First-principles data

| compound | space group | case | lab value | method | result |
|---|---|---|---|---|---|
| Ni | Fm-3m | -0.75% biaxial strain in the (001) plane | unstrained Ni (cubic, Fm-3m): density 8.9 g/cm³ (293 K) | GGA-PBE | ρ 9.011 g cm⁻³; mean nearest-neighbor separation 2.469 Å; smallest first-neighbour distance of nickel 2.469 Å; longest Ni bond length in the first coordination shell 2.489 Å; lattice strain perpendicular to the (001) planes 0.829 % |
| trigonal HgZn2O3 | P3m1, #156 | - | - | r²SCAN | ρ 7.785 g cm⁻³; mean nearest-neighbor separation 1.994 Å; lattice parameter a 3.293 Å; unit cell dimension c 8.619 Å; ⟨d⟩ from the Hg site to its 4 NNs 2.253 Å |
| trigonal Pb2SeCTe5 | P3m1, #156 | - | - | rev-vdW-DF2 | ρ 7.348 g cm⁻³; mean nearest-neighbor separation 2.895 Å; lattice parameter a 4.157 Å; unit cell dimension c 17.26 Å |
| WTa2 | Fmmm | - | - | GGA-PBEsol | ρ 17.86 g cm⁻³; mean nearest-neighbor separation 2.753 Å; lattice parameter a 3.220 Å; b-axis lattice constant 4.619 Å; unit cell dimension c 13.65 Å; ⟨d⟩ from the Ta site to its 8 NNs 2.810 Å |